* Zr2Pt9Sn (P4/mmm), neutral Pt vacancy (site 2 of 4), 24-atom cell, from the pure elements: r2SCAN+SOC (remark: doubtful: it includes the strain energy of another functional's geometry) E_form 1.99 eV
* Ti2Co3Al (P4/mmm), neutral Co vacancy (next to 4 Al and 4 Ti), 24-atom cell, from the pure elements: PBEsol E_form 1.47 eV
* Co5Ga4Al (P4/mmm), (110) surface, 8.0 Å film: HSEsol electron work function 4.88 eV
* K2BaCd2Te4 (010) (C2/m), slab thickness = 9.2 Å: HISS calculated Eg 1.68 eV
* Au4In3Sb3 (P3m1), V(Au)^{×} (site 1 of 4), 30-site supercell, all Δμ = 0 relative to the elemental phases: PET-MAD-S 1.6 (machine-learned potential) E_form 0.28 eV
* Ba2Mg4Sn3Ge (C222), Au(Mg) (site 3 of 3), substitution level 1/12: SOGGA11 (remark: doubtful: it includes the strain energy of another functional's geometry) substitutional energy 0.13 eV
* TiPd7 (100) (I4/mmm), slab thickness = 5.8 Å: PBEsol electronic DOS in a window of about ±0.2 eV centered on the Fermi energy 0.988 states/eV per atom
* Ca2FeSbO6 (P21/c), Mn substituting for Fe, 1 in 4: PBEsol (remark: not the ground state) substitutional energy -1.08 eV